DFT results

Q: What does HSEsol give for Pt substituting for Pd (site 2 of 3) in Ba2Pd4SnSb3 (space group C222) (1 in 12)?
A: The density of states N(E) averaged over approximately E$_F$ ± 0.4 eV is 0.411 states/eV per atom.